| Compound | System | Theory | Rh-O distance (new bond in the first product) [Å] | Rh-O Mayer bond order (new bond in the first product) | Hirshfeld charge on the Rh in the first product [e] | H-C distance (new bond in the second product) [Å] | H-C Mayer bond order (new bond in the second product) |
|---|---|---|---|---|---|---|---|
| (EtCp)Rh(CO)2 + HCOOH gas-phase protolysis to Rh(HCOO)(CO)2 + EtCpH | EtCpH: 1-ethylcyclopentadiene | ωB97X-D3(BJ) | 2.11 | 0.84 | 0.28 | 1.11 | 0.92 |